Computed values

cubic BN, Be–C defect pair (Be_B–C_N), q = -1, S = 1/2, approximately C_3v symmetry by DD-PBE0 on HSE06 geometries → net spin on all the B atoms 0.04 electrons, net spin on all the Be atoms 0.15 electrons, net spin on all the C atoms 0.56 electrons, net spin on all the N atoms 0.25 electrons